{"formula": "2×1-reconstructed (100) face of silicon with one hydrogen atom chemisorbed on every dimer atom", "case": "gain peak (mostly the antisymmetric N-C stretch of CH2 bonded to C and N; the higher in wavenumber of 2 such) in the infrared difference spectrum (after less before, reacting groups only, field normal to the surface, 20 cm-1 line width) of the step Si-H* + Hf(NEt2)4 → Si-Hf(NEt2)3* + HNEt2, slab model with a cell area of 1.2 nm²", "xc": "r²SCAN+rVV10", "remark": "not checked against measurements; the product may have lower forms", "IR intensity gain per cell, expressed as a single line of equal peak height [km/mol]": 34}
{"formula": "SiO₂/GaN structure with polar interfaces", "case": "O atom (bonded to 3 Ga at 1.91 to 1.95 Å; 0.3 Å from the defect's centre; 1.4 Å into the GaN from the interface at the Ga face (0001) of GaN) at an N vacancy (charge -1; 1.3 Å into the GaN from the interface at the Ga face (0001) of GaN) in a stack", "xc": "HSE06", "remark": "one small model of the interface; atoms move off their sites", "ground-state intrinsic atomic orbital (IAO) charge on the oxygen atom [e]": -0.73}
{"formula": "H_i in a-In-Hf-O (In:Hf = 5:1)", "case": "N = 155 atoms, sample 5", "xc": "HSE06 + transition-state theory with r²SCAN prefactors", "remark": "a learned potential made the glass; the activation energy is too high, to judge by measurements on In-Ga-Zn oxides", "Ea from an Arrhenius fit of the defect diffusivity over 100–400 °C, charge state +1 [eV]": 1.02, "log10 of the frequency factor D0 for diffusion in cm²/s, charge +1, 100–400 °C": -1.4}
{"formula": "single Ag atom adsorbed on Rh(110)", "xc": "transition-state theory on RPBE with PBEsol's prefactor", "remark": "the same calculation in r2SCAN+rVV10 missed its lab check on barriers; the prefactor is assumed, and may be tenfold off", "per-path rate constant for adatom exchange with a surface atom at 25 °C [s⁻¹]": 4.2e-05, "per-path rate constant for adatom exchange with a surface atom at 100 °C [s⁻¹]": 0.093, "per-path rate constant for adatom exchange with a surface atom at 250 °C [s⁻¹]": 610, "per-path rate constant for adatom exchange with a surface atom at 400 °C [s⁻¹]": 80000}
{"formula": "gaseous GeCl3(O2CH)", "case": "name: trichloro(formato)germane", "xc": "G0W0@ωB97X-D3(BJ)//ωB97X-D3(BJ)", "binding energy of occupied level 7, counted from the highest, with levels of like energy grouped [eV]": 14.2, "binding energy of occupied level 8, counted from the highest, with levels of like energy grouped [eV]": 14.8, "binding energy of occupied level 9, counted from the highest, with levels of like energy grouped [eV]": 16.4, "binding energy of occupied level 10, counted from the highest, with levels of like energy grouped [eV]": 16.8, "binding energy of occupied level 11, counted from the highest, with levels of like energy grouped [eV]": 17.9, "binding energy of occupied level 12, counted from the highest, with levels of like energy grouped [eV]": 18.7}
{"formula": "solid In(C8H18PS2)3 (C8H18PS2 has SMILES CC(C)CP(=S)([S-])CC(C)C)", "case": "molecular crystal, space group R-3, 2 formula units per primitive cell", "xc": "rev-vdW-DF2", "d_avg(In–S) [Å]": 2.652, "intermolecular d_min(S···H) [Å]": 2.77, "intermolecular d_min(H···H) [Å]": 2.25, "intermolecular d_min(C···H) [Å]": 2.96}
{"formula": "CH₃CHNH(ads) on Pt(111)", "xc": "RPBE//rev-vdW-DF2", "remark": "the same calculation in rev-vdW-DF2 missed its lab check", "adsorption energy ΔE_ads (exothermic negative) [eV]": -0.33, "ΔEf (vs. CH₄(g), NH₃(g), H₂(g)) [eV]": 2.58}
{"formula": "the reaction CHC* → CH* + C* on Ru/Si-terminated CsCl-type RuSi(110) precovered with 14.4 Si per nm²", "case": "0.97 nm² cell", "xc": "RPBE//rev-vdW-DF2", "remark": "not checked against measurements; an adsorbed state may be short-lived; the surface itself rearranges", "reaction energy at infinite separation of the adsorbed species [eV]": -0.98}
{"formula": "amorphous In-Ga-Zn-O (In:Ga:Zn = 3:1:1)", "case": "O atom (bonded to 1 In and 2 Ga; 2.83 Å from the defect) at an O vacancy (charge +2; the missing O was bonded to 3 In and 1 Zn; nearest metals Zn at 2.1 Å, In at 2.3 Å, In at 2.4 Å, In at 2.6 Å and Ga at 3.8 Å)", "xc": "HSE06 on r²SCAN geometries", "remark": "such values missed their lab check; a learned potential made the glass", "electric quadrupole coupling constant C_Q of the O-17 nucleus [MHz]": 3.64}
{"formula": "vapor-phase oxidative addition (OA) step IrCl₃ + HI → IrHCl₃I", "xc": "ωB97X-D3(BJ)", "internuclear distance R(I-H) of the ruptured bond in the reaction product [Å]": 2.98, "product Mayer bond order for the broken iodine–hydrogen bond": 0.00, "d(Ir–I) of the new bond in the product [Å]": 2.62, "MBO(Ir–I) for the new bond in the product": 0.60, "d(Ir–H) of the new bond in the product [Å]": 1.52, "MBO(Ir–H) for the new bond in the product": 0.95}
{"formula": "amorphous In-Ga-Zn-O (In:Ga:Zn = 4:1:1)", "case": "O atom (neighbours Ga at 1.83 Å (which has 2 O), In at 2.07 Å (5 O), In at 2.08 Å (5 O); 2.58 Å from the defect) at an O vacancy holding one H (charge 0; as H on metal; the missing O was bonded to 3 In; nearest metals Ga at 2.0 Å, In at 2.3 Å, In at 2.3 Å, In at 2.6 Å and In at 3.7 Å)", "xc": "r²SCAN", "remark": "not checked against measurements; a learned potential made the glass; the structure isn't a minimum in HSE06; it may ionize in a larger cell; this form is never the stable one in HSE06", "¹⁷O isotropic hfcc [MHz]": -24.4, "smallest-magnitude principal value of the ¹⁷O hyperfine tensor [MHz]": -11.8, "intermediate-magnitude ¹⁷O A-tensor principal component [MHz]": -12.1, "¹⁷O HFC tensor principal value of greatest magnitude [MHz]": -49.2}
{"formula": "the reaction AlHCl* → AlCl* + H* on Al-terminated NiAl(100)", "xc": "rev-vdW-DF2", "remark": "this method puts whole depositions too far uphill", "reaction energy at infinite separation of the adsorbed species [eV]": -0.30}
{"formula": "adsorbed Ir(cyclo[CCH₂CH₂CHCHCH₂CH₂CH])(EtCp) on the Ir(100) slab", "xc": "RPBE//rev-vdW-DF2", "remark": "the same calculation in rev-vdW-DF2 missed its lab check; an adsorbate's ring lies on the surface, and has nearly left its metal", "formation energy E_f with respect to solid iridium and gaseous CH₄ and H₂ [eV]": 16.58}
{"formula": "6-atom copper cluster adsorbed on the α-cristobalite SiO₂(101) surface bearing 2.4 trimethylsiloxy and 2.4 OH groups per nm²", "case": "most stable configuration found, no reaction with the surface", "xc": "HSE06+D3(BJ)//r²SCAN+rVV10", "remark": "the same calculation in r2SCAN+rVV10 missed its lab check; may include a change of the surface itself; an atom lies within the surface; rests on an intact structure that is metastable against reacting with the surface", "fragmentation energy into adsorbed clusters of 4 and 2 atoms [eV]": 1.56}
{"formula": "AlN(101̄0) with one NH₂ on each surface Al atom and one H on each surface N atom", "case": "In atom (bonded to 3 C, and to N of the surface) of intact adsorbed InMe3, adsorbate coverage of 1.08 per nm²", "xc": "PBEsol ΔSCF on r²SCAN+rVV10 geometries", "remark": "its lab check passed, but had no case like this; its calibration, in a metal, may not carry over", "BE(In 3d5/2) relative to E_vac of the surface prior to adsorption (single-line experimental calibration) [eV]": 447.82}
{"formula": "one Ni atom adsorbed on clean p(2×2)-reconstructed Ge(100) with asymmetric dimers", "case": "surface reactions not excluded", "xc": "PBEsol", "remark": "the same calculation in r2SCAN+rVV10 missed its lab check; an atom lies within the surface; it reacts with the surface, and a lower structure may well be missing", "adatom adsorption energy vs. free atom, sign chosen so that positive means bound [eV]": 5.63}
{"formula": "α-Al₂O₃", "case": "substitutional Mn impurity at the Al site (Mn_Al), charge +1, spin 3/2, about C3 symmetry, nucleus: Mn with 6 O at 1.87 to 1.92 Å, part of the defect and with the most spin", "xc": "r²SCAN on HSE06 geometries", "remark": "transition-metal guests' couplings missed their lab check; the orbital term is left out, and may be large", "⁵⁵Mn isotropic hyperfine coupling constant [MHz]": -106, "⁵⁵Mn anisotropic hyperfine coupling b (A∥ = a + 2b) [MHz]": 0.76}
{"formula": "amorphous In-Ga-Zn-O (In:Ga:Zn = 2:1:2)", "case": "O atom (bonded to 2 In and 1 Ga; 3.22 Å from the defect) at an O vacancy holding two H (charge 0; as two H on metals; the missing O was bonded to 2 In and 1 Zn; nearest metals Zn at 2.0 Å, In at 2.1 Å, Zn at 2.9 Å, In at 3.1 Å and Zn at 3.4 Å)", "xc": "HSE06 on r²SCAN geometries", "remark": "such values missed their lab check; a learned potential made the glass; includes a lasting rearrangement of the glass", "electric quadrupole coupling constant C_Q of the O-17 nucleus [MHz]": 6.23}
{"formula": "gas-phase ion-pair formation e⁻ + SeCl(NHtBu) → Se(NHtBu)⁺ + Cl⁻ + e⁻", "xc": "CCSD(T)//ωB97X-D3(BJ)", "remark": "not checked against measurements", "thermochemical onset at 0 K [eV]": 6.64}
{"formula": "Ti_6/m-HfO₂(1̄11) (clean surface)", "case": "no reaction with the surface", "xc": "r²SCAN+rVV10", "remark": "this method missed its lab check; rests on an intact structure that is metastable against reacting with the surface; the program warned about an electronic state; the flat form isn't level", "ΔE(upright or heaped − flat-lying) [eV]": -0.94}
{"formula": "amorphous In-Ga-Zn oxide (In:Ga:Zn = 1:4:1)", "case": "O atom (bonded to 1 In, 1 Ga and 1 Zn; 2.71 Å from the defect) at interstitial H (charge -1; as H on metal; nearest metals Zn at 1.8 Å, In at 1.9 Å, Ga at 2.9 Å, Zn at 2.9 Å and In at 3.1 Å)", "xc": "LAK on r²SCAN geometries", "remark": "such values missed their lab check; a learned potential made the glass; usually not the lowest form at this charge", "electric quadrupole coupling constant C_Q of the O-17 nucleus [MHz]": 4.72}
{"formula": "Sn:HfO₂ in the non-polar Pbcn phase, 6.25% Sn on cation sites", "case": "lattice-matched to the polar phase's (001) plane under -2% biaxial strain, own minimum-energy orientation, cation disorder from a single Hf₃₀Sn₂O₆₄ SQS", "xc": "r²SCAN+rVV10", "effective coordination number of Sn": 5.9, "mean bond length around Sn [Å]": 2.060, "effective coordination number of Hf": 5.8, "mean bond length around Hf [Å]": 2.076, "effective coordination number of O": 2.9, "mean bond length around O [Å]": 2.075}
{"formula": "amorphous In-Ga-Zn-O (In:Ga:Zn = 5:1:6)", "case": "O atom (bonded to 3 In and 1 Zn; 3.82 Å from the defect) at an O vacancy (charge 0; the missing O was bonded to 3 In; nearest metals In at 1.5 Å, In at 2.2 Å, In at 2.6 Å, In at 3.5 Å and Zn at 3.5 Å)", "xc": "HSE06 on r²SCAN geometries", "remark": "such values missed their lab check; a learned potential made the glass; includes a lasting rearrangement of the glass", "electric quadrupole coupling constant C_Q of the O-17 nucleus [MHz]": 3.34}
{"formula": "zinc-blende Si₀.₅Ge₀.₅", "case": "substitutional Ga impurity at the Si site paired with a H interstitial defect (Ga_Si–Hᵢ), an ordered alloy, charge -1, spin 1/2, about Cs symmetry, nucleus: Ge with 4 Si at 2.39 to 2.40 Å, 5.8 Å from the atom with the most spin, mean of 2 alike", "xc": "DD-PBE0 on HSE06 geometries", "remark": "this charge is never the stable one; probably depends on the cell's size", "net spin within the atom's Voronoi cell [electrons]": 0.010}